DFT results

crystal, space group, case, theory, remark, result
CaMgPb2P4, I-4, 1 + 1 superlattice, r2SCAN, -, me* 0.15 m₀
Zr4FeCo, #97, -, r2SCAN, -, atomic volume 19 Å^3/atom
YScAu2Cd2, P4mm, 4 + 4 superlattice, PET-OMat-S (machine-learned potential), -, atomic volume 21 Å^3/atom
BaSrCaSnO, #47, "(1,1) superlattice", WC, doubtful: it includes the strain energy of another functional's geometry, ΔEf -1.5 eV per atom